Computed values

Within r2SCAN+rVV10, a Cl atom (in Cl2Ga; bonded to Ga) of reacted GaCl3 (split into Cl2Ga (on Al and Ni) and Cl (on Al and Ni)) on clean NiAl(110) surface (1.08 nm⁻² coverage) (remark: other products may be lower) is found to have a bond length Cl-Ga of 2.14 Å and a height above the adsorbate-free surface's top heavy atom of 3.7 Å.